DFT results

Compound, Symmetry, Theory, Density of states within about 0.4 eV of the Fermi energy [states/eV per atom], BaZnGe–CaZnGe mixing energy (P63/mmc endmembers as reference) [meV atom⁻¹]
orthorhombic BaCaZn2Ge2, No. 44, DFT (LDA), 0.276, 39.08